Simulation summary

the learned potential PET-MAD run on orthorhombic Hf2N2Te [Immm] finished: energy of the lowest competing structure found relative to the crystal (both relaxed with a machine-learned potential only) = -14 meV/atom